DFT results

TiVCo2Si2 (Pmc21), +2.4% uniaxial strain along [001] by vdW-DF-cx -> calculated bandgap energy 0.00 eV
ilmenite-type MgO3Sn (R-3), at 5 GPa by PET-OMat-S (machine-learned potential) -> relative enthalpy ΔH vs. the R32 polymorph -12.91 meV atom⁻¹